Computed values

| Compound | Space group | Case | Theory | Remark | Result |
|---|---|---|---|---|---|
| reaction Al(N(CH3)2)(Cp)* → Al(N(CH3)2)* + (Cp)* on Al-terminated γ-TiAl(110) | - | - | optB88-vdW//rev-vdW-DF2 | this method puts whole depositions too far uphill | reaction energy at infinite separation of the adsorbed species 0.70 eV |
| polar orthorhombic (Pca21) Hf0.5Zr0.5O2 with Al on 3.12% of the cation sites, Y on 3.12% of the cation sites and compensating vacancies on 1.56% of the O sites | - | stress-free, one quasi-random Hf15Zr15AlYO63 cell, uniform polarization reversal through the tetragonal structure | r2SCAN+rVV10 | - | transition-state cell volume normalised by the number of cation sites 33.68 Å³; calculated band-gap energy (at the transition state) 4.38 eV |
| isolated Cu adatom on Ru(0001) with 25% Au in the top layer | - | - | transition-state theory on r2SCAN+rVV10 | not checked against measurements; the slab's magnetism may be an artefact; the added element's arrangement is assumed | hopping rate per path in the easiest direction at 25 °C 1.6e+06 s⁻¹; hopping rate per path in the easiest direction at 100 °C 2.7e+07 s⁻¹; hopping rate per path in the easiest direction at 250 °C 6.5e+08 s⁻¹; hopping rate per path in the easiest direction at 400 °C 3.8e+09 s⁻¹ |
| Si-doped monoclinic Hf0.5Zr0.5O2 (P21/c) with 6.25% of cation sites substituted | - | film constrained in plane to the (111) net of the polar phase, biaxially strained by +3%, own lowest-energy orientation, alloy modeled by one Hf15Zr15Si2O64 SQS | PBEsol | not checked against measurements | average clamped static dielectric constant 20.8; clamped static out-of-plane κ for a long axis about 55° and a 2-fold axis about 55° to the film normal, the normal lying in the obtuse angle 20.6; average high-frequency dielectric constant ε∞ 5.16; smallest principal component of the clamped static dielectric tensor 16.8; ε2^S (static, ε1^S ≤ ε2^S ≤ ε3^S, principal values) 22.0; ε_max^S (static, largest principal value) 23.6 |
| prereaction complex for Al(CH3)3(g) + Si(O)(OSiH3)3(g) → Al(CH2)(CH3)2(g) + Si(OH)(OSiH3)3(g) | - | doublet; second reactant: a molecular model of a non-bridging oxygen, which is an Si-O radical; surface modeled: silica | PW6B95-D3(BJ)//ωB97X-D3(BJ) | not checked against measurements | ΔH(298 K) relative to separated reactants -278.0 kJ/mol |
| the gas-phase dissociative ionization e⁻ + IrMe(CO)2 → Ir(CO)2⁺ + CH3 + 2 e⁻ | - | - | B2GP-PLYP-D3(BJ)//ωB97X-D3(BJ) | not checked against measurements; a ground state's spin is unsure | 0 K thermochemical limit for the reaction 10.91 eV |
| BaIrIn2 | #63 | relaxed using the r2SCAN functional, a the shortest axis and b the longest | HSE06 + Boltzmann transport with a constant mean free path | the same calculation in r2SCAN missed its lab check; so anisotropic that a polycrystal's value can lie far from the mean | apparent carrier concentration from the magnitude of the mean Hall coefficient at 295 K 5.16 ×10²² cm⁻³; Hall mobility at 295 K normalized to a 1 nm mean free path 0.585 cm²/(V s) |
| amorphous mixed oxide of indium, gallium and zinc in the atomic proportions 2:3:1 | - | In atom (bonded to 6 O at 2.07 to 2.29 Å), defect-free, melt-quenched sample 1 | HSE06 on r2SCAN geometries | such values missed their lab check, which had only other elements; a learned potential made the glass | ¹¹⁵In NQCC (C_Q) 102 MHz |
| low-density amorphous structure of InGaZnO4 at 5.53 grams per cubic centimetre | - | O atom (bonded to 2 In and 2 Ga at 1.87 to 2.55 Å), defect-free, melt-quenched sample 1 | LAK on r2SCAN geometries | such values missed their lab check; a learned potential made the glass; the sign means little, as η is near 1 | ¹⁷O QCC (C_Q) -2.04 MHz |
| the reaction Al(C2H5)2(Cp)* → Al(C2H5)(Cp)* + C2H5* on Al-terminated θ-CuAl2(001) | - | - | harmonic transition-state theory on rev-vdW-DF2 | this method missed its lab check on barriers | log10(kf/s⁻¹) at 200 °C 10.2; log10(kf/s⁻¹) at 300 °C 10.7; log10(kf/s⁻¹) at 400 °C 11.1; log10 of the reaction probability per incident gas molecule at 300 °C -0.1 |
| baddeleyite-type HfO2 | - | interstitial B atom (B_i), spin magnetic moments of 1 and 0 μB in charge states -2 and -3, respectively, metastable in charge state -2 | r²SCAN | one charge is never the lowest (negative U); the host also self-traps holes; such values missed their lab check | emission FWHM at 0 K for hole capture in charge state -3 0.46 eV |
| amorphous silicon oxycarbide with 9% C and no H (modelled as Si42C10O64) | - | reaction Si-O + H2O → Si-OH + H-O of one molecule with one Si-O bond, at one 1.63 Å bond picked as typical, with the attacked Si bonded to 4 O, and the leaving O to 2 Si at an angle of 134° to the bond | PBE0-D3(BJ) on r2SCAN+rVV10 geometries | barely checked against measurements; the glass is a bond-switching model; probably about 0.2 eV too low, to judge by coupled cluster on molecules; the attacked bond doesn't fully break | energy of the activated complex relative to the free gas and the bare glass 1.36 eV; barrier to reaction from the molecule's energetically most favourable state beside the bond 1.40 eV |